Computed values

alpha-aluminum oxide, Mg incorporated on the Al sublattice paired with C incorporated on the O sublattice, lowest formation energy configuration for each q by DD-r2SCAN (remark: the supercell may bias an open shell's anisotropy; not checked against measurements) -> dE_f/dε_∥ ((001) biaxial strain, tension positive, charge state -1, EF = E_VBM) -329 meV/%, strain derivative of the defect formation energy for uniaxial stress along [100] (tensile strain positive), charge state -1, EF at the VBM, minimum over defect orientations -146 meV/%, max. dE_f/dε over orientations (uniaxial stress ∥ [100], tensile ε > 0, q = -1, EF = E_VBM) -88 meV/%